First-principles data

1. Ni4CuAl5 in P4/mmm: PBEsol mean atomic volume 11.9 Å³ per atom
2. tetragonal CaPt<sub>2</sub>O<sub>4</sub> in P4<sub>2</sub>/mmc, tetragonal, Pb on the Pt site, 1 out of 8: PBEsol density of states N(E) averaged over approximately E<sub>F</sub> ± 0.4 eV 0.634 states/eV per atom
3. cubic ZrCo<sub>5</sub> in F-43m, cubic, neutral Co on the Zr site, Co-rich limit, 24-atom supercell: r²SCAN defect formation enthalpy ΔH<sub>f</sub> 1.16 eV
4. monoclinic AgGaOS(001) slab in P2<sub>1</sub>/c, monoclinic, 5.8 Å thick: LDA IP 6.26 eV
5. cubic TiRh<sub>3</sub>(111) slab in Pm-3m, cubic, 6.6 Å thick: optB88-vdW calculated band gap E<sub>g</sub> 0.00 eV [measured: bulk TiRh3 (Pm-3m): band gap 0 eV (a metal, no gap)]
6. Fe<sub>2</sub>Pd<sub>8</sub>Ag, slab cut parallel to the (100) plane, ≈13-Å-thick layer with the outermost Fe substituted by Mn, indices in the ordered crystal's lattice basis: PBEsol calculated band gap E<sub>g</sub> 0.00 eV
7. orthorhombic GeSi<sub>8</sub>C<sub>3</sub> in Pmm2, orthorhombic, neutral Ge on the C site (next to 1 C), calculated in a cell of 24 atoms: PBEsol density of states N(E) averaged over approximately E<sub>F</sub> ± 0.4 eV 0.126 states/eV per atom
8. Hg3AsS4Br in P63mc, Ga substituting for Hg, 1 in 12: PBEsol (remark: doubtful) ΔE<sub>sub</sub> -0.15 eV
9. IrCo2 in P-6m2, (11-20) surface, 6.5 Å film: HSE06 (remark: not the ground state) density of states N(E) averaged over approximately E<sub>F</sub> ± 0.2 eV 0.248 states/eV per atom
10. HgPbTe2 in P4/mmm: r²SCAN Θ<sub>D</sub> (elastic) 142.3 K
11. rhombohedral Sc<sub>8</sub>P<sub>3</sub>S<sub>4</sub>O in R-3m, rhombohedral, I on the S site (site 1 of 2), 1 out of 8: PBEsol density of states N(E) averaged over approximately E<sub>F</sub> ± 0.4 eV 0.418 states/eV per atom
12. rock-salt indium phosphide in Fm-3m, cubic, Ca on the In site, 1 out of 16: HSE06 density of states N(E) averaged over approximately E<sub>F</sub> ± 0.4 eV 0.416 states/eV per atom
13. TiPtAu in P4/nmm, (110) surface, 9.5 Å film: HSE06 calculated band gap E<sub>g</sub> 0.00 eV
14. Mg2Ga in P-62m: HSE06 density of states N(E) averaged over approximately E<sub>F</sub> ± 0.2 eV 0.259 states/eV per atom
15. CsAuSe3 in C2/c, (110) surface, 11.0 Å film: PBEsol electron affinity 3.92 eV
16. La8AuZn2 in C2/m: r2SCAN+D3(BJ) mean atomic volume 30.4 Å³ per atom
17. CaCuAs in P31m: r²SCAN cell parameter a 6.828 Å, unit cell dimension c 4.191 Å
18. rhombohedral lanthanum aluminate, Ru on the Al site, 25% Ru doping: PBEsol total magnetic moment per cell 1 μB, highest spin magnetic moment among all atomic sites 0.598 μB
19. triclinic Au<sub>3</sub>Cu<sub>7</sub>Ga<sub>4</sub> in P-1, triclinic: vdW-DF-cx density of states N(E) averaged over approximately E<sub>F</sub> ± 0.4 eV 0.290 states/eV per atom
20. hexagonal Mo<sub>4</sub>Cr<sub>3</sub> in P6/mmm, hexagonal, neutral Mo monovacancy (14-fold site), Cr-rich limit, 28-atom supercell: HSE06 (remark: doubtful: it includes the strain energy of another functional's geometry) defect formation enthalpy ΔH<sub>f</sub> 3.77 eV
21. fluorite-type PtSn<sub>2</sub> in Fm-3m, cubic, Mg on the Sn site, 1 out of 16: r²SCAN cell parameter a 6.446 Å, mean dopant–neighbour distance over the 4 closest atoms 2.801 Å, change in average atomic volume -1.711 %
22. tetragonal FeCoNi<sub>4</sub>S<sub>8</sub> in I-4m2, tetragonal, neutral S on the Ni site, 28-atom supercell, referenced to the pure elements: r2SCAN+rVV10 defect formation enthalpy ΔH<sub>f</sub> 3.14 eV
23. Ta10Nb3 in P-1: r²SCAN density of states N(E) averaged over approximately E<sub>F</sub> ± 0.4 eV 1.285 states/eV per atom
24. hexagonal Nb<sub>2</sub>FeGa<sub>3</sub>(10-10) slab in P6<sub>3</sub>/mmc, hexagonal, 8.7 Å thick: r²SCAN (remark: doubtful) workfunction 4.12 eV